Computed values

## HfNbSi2C4 in Pm, periodic 2/2 multilayer
r2SCAN results
mean distance from Hf to its 4 nearest neighbours: 2.170 Å
mean distance from Nb to its 4 nearest neighbours: 2.147 Å